DFT results

compound	symmetry	system	theory	remark	result
AlGaSb2	No. 115	Se dopant on a Sb site, 1 in 16	DFT (PBEsol)	-	substitution energy E_sub -0.40 eV
lutetium tantalate (LuTaO4)	No. 13	La dopant on a Lu site, 1 in 4	PET-OMat-S (machine-learned potential)	-	substitution energy E_sub 0.59 eV
GeHfSi3Ti	No. 5	-	DFT (PBE)	-	cell volume per atom 15.7 Å³/atom
Cl3I3PbTi	No. 143	-	PET-OMat-S+D3(BJ) (machine-learned potential)	without LO-TO splitting	highest Γ-point phonon frequency 326 cm⁻¹
pyrite-type CdS2 (001)	No. 205	9.4 Å film	DFT (PBEsol)	-	average nearest-neighbor distance ⟨d_NN⟩ 2.265 Å; film thickness t from the outermost nuclear positions 7.717 Å; minimum distance between any two atoms 2.079 Å
Ge3Pt4Si	No. 6	-	DFT (PBE)	-	theoretical E_gap 0.00 eV
rhombohedral antimony(III) telluride	-	neutral Te vacancy (3-fold site), under +2% of biaxial strain in the (0001) plane, 35-atom cell, Te-rich	PBE+D3(BJ)	-	ΔE_f 1.73 eV
Be2IP	No. 160	freestanding sheet, 1 layer	PBEsol+SOC	doubtful	ionization potential (IP) 5.24 eV
CdIn2Li4Pd	No. 160	neutral Cd-on-Li antisite (site 2 of 4), 32-atom cell	AM05	-	density of states N(E) averaged over approximately E_F ± 0.4 eV 0.319 states/eV per atom
alpha-hafnium	-	Ta on a lattice site, 1 in 36	SCAN	doubtful: it includes the strain energy of another functional's geometry	substitution energy E_sub 0.65 eV
C3Hf2Mo2	No. 160	neutral C vacancy (site 1 of 3), 28-atom cell, from the pure elements	PET-OMat-S (machine-learned potential)	-	ΔE_f 1.70 eV
GaInN2	No. 8	-	DFT (PBE)	doubtful: it includes the strain energy of another functional's geometry	ΔE_f -0.10 eV/atom
Cu3Ni2	No. 12	-	DFT-LDA	doubtful: it includes the strain energy of another functional's geometry	ΔE_f 0.02 eV/atom
MoSi4W	No. 11	neutral Si vacancy (next to 3 Mo, 5 Si and 2 W), 24-atom cell	DFT (PBEsol)	-	density of states N(E) averaged over approximately E_F ± 0.4 eV 0.383 states/eV per atom
C2SiW	No. 156	Mo dopant on a W site (site 2 of 2), 1 in 8	DFT (PBEsol)	doubtful: the cells may differ in a second way, such as a distortion that only some of them made, so their differences needn't come from the stated change	density of states N(E) averaged over approximately E_F ± 0.4 eV 0.359 states/eV per atom
Cd4HgSTe4	No. 44	-	PET-MAD-S 1.6 (machine-learned potential)	-	isotropic shear modulus μ (Hill approximation) 12.91 GPa; modulus of elasticity (Hill average) 34.97 GPa; frequency of the highest optical mode at Γ in the computed cell 255.1 cm⁻¹; ΔH_mix relative to Hg5STe4 (Imm2) and Cd5STe4 (Imm2) 13.37 meV/atom; VRH Poisson's ratio 0.354; longitudinal acoustic velocity (polycrystalline average) 3.093 km s⁻¹
Mn2OS	No. 166	neutral O vacancy, 28-atom cell	DFT (PBEsol)	not the ground state	density of states N(E) averaged over approximately E_F ± 0.4 eV 0.608 states/eV per atom; spin polarisation in the vicinity of the Fermi level -8.87 %; net spin magnetization integrated over the cell 55.06 Bohr magnetons; largest local spin magnetic moment μ_spin 3.848 Bohr magnetons
TaNi3	Pmmn	(100) surface, 8.5 Å film	DFT (PBE)	-	average nearest-neighbor distance ⟨d_NN⟩ 2.509 Å; film thickness t from the outermost nuclear positions 6.379 Å; minimum distance between any two atoms 2.459 Å
boron arsenide (BAs)	No. 187	freestanding sheet, 4 layers	DFT (PBE)	doubtful	EA 4.46 eV
CGe4Si3	No. 160	-	r2SCAN meta-GGA	-	lattice parameter along the a axis 3.758 Å; length of lattice vector c 37.16 Å; crystal density 4.239 g/cm3; average nearest-neighbor distance ⟨d_NN⟩ 2.246 Å; minimum distance between any two atoms 2.004 Å
α-titanium tribromide	-	freestanding sheet, 1 layer	DFT-LDA	-	magnetization M 0.25 Bohr magnetons per atom
Sn2Sb2Te5	Cm	-	r2SCAN meta-GGA	doubtful: it includes the strain energy of another functional's geometry	ΔE_f -0.15 eV/atom
S5SeZn6	No. 156	P dopant on a S site (site 5 of 5), 1 in 20	HSEsol	-	theoretical gap between the highest occupied and lowest unoccupied levels 0.000 eV
phenacite-type germanium(IV) nitride (0001)	-	6.2 Å film	DFT-LDA	doubtful: it includes the strain energy of another functional's geometry	γ_surf 2.30 J/m2